| compound | symmetry | method | modulus of elasticity in shear [GPa] | modulus of elasticity in tension [GPa] | Poisson ratio | volumetric mass density [g/cm³] | bulk modulus B [GPa] | universal elastic anisotropy index |
|---|---|---|---|---|---|---|---|---|
| Sc3SiTe2 | C2/m | r²SCAN | 44.7 | 110 | 0.24 | 4.84 | 69.9 | 0.45 |
| AlHf2B2 | Cmmm | r²SCAN | 135 | 321 | 0.19 | 10.3 | 173 | 0.70 |
| AgRh4Sr2Sb3 | P-4m2 | r²SCAN | 26.9 | 74.4 | 0.38 | 8.17 | 102 | 0.94 |
| Mn2CuTe4 | Fd-3m | r2SCAN+rVV10 | 18.8 | 50.8 | 0.35 | 6.40 | 57.9 | 0.12 |
| AuIrTa | Imm2 | r²SCAN | 100 | 265 | 0.32 | 19.5 | 242 | 1.2 |
| C4H8BNaO4 | C2/c | r2SCAN+rVV10 | 7.2 | 18.6 | 0.28 | 1.65 | 11.4 | 4.8 |
| Nb12VSn3 | Pmmm | r²SCAN | 64.5 | 172 | 0.33 | 8.64 | 171 | 0.30 |
| MoNdO4Br | P-1 | r²SCAN | 20.5 | 54.6 | 0.33 | 4.79 | 48.4 | 4.2 |
| Ru19Sm5P12 | P-62m | r²SCAN | 96.5 | 252 | 0.31 | 9.37 | 219 | 0.27 |
| Co3RuS8 | R-3 | r²SCAN | 80.6 | 200 | 0.24 | 5.16 | 128 | 0.19 |
| GaZn2Sr2 | C2/m | r²SCAN | 20.2 | 50.3 | 0.25 | 4.70 | 32.2 | 0.40 |
| Pt6HfSb | P4/mmm | r²SCAN | 60.2 | 166 | 0.37 | 18.6 | 220 | 0.15 |
| Zn3Pt2Sr2 | C2/m | r²SCAN | 29.6 | 77.5 | 0.31 | 8.34 | 65.7 | 1.1 |
| CuRh2Mg3Y3 | P-62m | r²SCAN | 28.7 | 76.6 | 0.34 | 5.42 | 77.9 | 0.40 |
| TiNiZn2 | F-43m | r²SCAN | 53.9 | 144 | 0.34 | 7.51 | 148 | 3.3 |
| GaTeSe2 | P1 | r2SCAN+rVV10 | 13.6 | 33.8 | 0.25 | 4.96 | 20.2 | 2.1 |